formula  case  method  remark  adsorbate net charge from Bader analysis [e]  work function change upon adsorption [eV]
HfBr4 on p(2×2)-O/Ru(0001), 0.25 ML O in hcp hollows  molecular adsorbate, areal density 0.99 nm⁻²  r²SCAN+rVV10  partly dissociated, with a bond stretched by over 18%; a bond of the surface opens  0.23  0.05